Computed values

Cs3Nb2S11 (P21/c) by r2SCAN+rVV10 => formation energy per atom -1.04 eV per atom
SnAu2Cu2 (#127) by r²SCAN => electric field gradient (EFG) Vzz at copper nuclei 2.83 ×10²¹ V/m², asymmetry parameter of the electric field gradient at Cu 0.71, absolute value of the nuclear quadrupole coupling constant of copper 15.1 MHz, frequency of the uppermost Cu NQR line 8.13 MHz
NiV6Ge (#200) by r²SCAN (remark: metallic, and in good metals electrons carry most of the heat) => K/μ 2.05, longitudinal sound velocity vL 6.85 km/s, transverse acoustic velocity 3.72 km/s, average sound velocity 4.16 km/s, Debye characteristic temperature 527 K, minimum phonon thermal conductivity 1.4 W m⁻¹ K⁻¹
Ba2Ga2Al (C2/m) by r²SCAN => formation energy per atom -0.42 eV per atom
Ga2ZnRh3 (#164) by r²SCAN => per-atom electron population of the occupied Rh(4d) states 8.5, centre of gravity of the occupied Rh 4d states with respect to the Fermi energy -2.65 eV, per-atom electron population of the occupied Zn(3d) states 10, centre of gravity of the occupied Zn 3d states with respect to the Fermi energy -7.30 eV, per-atom electron population of the occupied Ga(4s) states 1.1, centre of gravity of the occupied Ga 4s states with respect to the Fermi energy -7.70 eV
Ca3Sr2P4 (#14) by r2SCAN + spin-orbit coupling => hole-band spin splitting 0.00 meV, valence-band spin-splitting coefficient α 0.00 eV Å, energy separation of the spin-split conduction bands 0.00 meV, SOC-induced spin-splitting parameter α (conduction band) 0.00 eV Å
AlRhLa2 (#38) by r²SCAN => ε″ (interband, 3 eV) 10, ε″ (interband, 5 eV) 6.7
CrYF6 (#225) by r2SCAN+U => paramagnetic Curie temperature θp -5.7 K
Cu3SrS3 (#148) by r²SCAN => average net Bader charge per Sr atom 1.48 e, average net Bader charge per Cu atom 0.54 e, average net Bader charge per S atom -1.03 e
cobalt disilicide (#64) by r²SCAN => ratio of absorption cross-section to particle volume for a small sphere suspended in water at wavelengths of 400 to 700 nm 11 μm²/μm³, ratio of absorption cross-section to particle volume for a small sphere suspended in water at wavelengths of 700 to 1350 nm 8.4 μm²/μm³
Au4Cu3Pt (#12) by r²SCAN => Cu–Au nearest-neighbor distance 2.66 angstrom, Pt–Cu nearest-neighbor distance 2.80 angstrom
ZnPtLa (#62) by r²SCAN => formation energy per atom -0.97 eV per atom
V4MgS8 (#216) by r²SCAN => formation energy per atom -1.21 eV per atom
Ag3CuSc4 (#123) by r²SCAN => DOS(EF) 0.67 per eV per atom
InNbHf2 (#123) by r²SCAN => Fermi-level density of states g(EF) in the presence of SOC 0.83 per eV per atom
Ag2SbSe3 (#36) by r2SCAN+rVV10 => DOS(EF) 0.63 per eV per atom